Computed values

According to GGA-PBEsol, Ir₂ScHf (space group P4₂/mmc, #131) has an average volume per atom of 16.8 A^3/atom.

According to N12-SX, PtMnYP₂ (space group I-4m2, #119) has a density of states within about 0.2 eV of the Fermi energy of 0.250 states/eV per atom.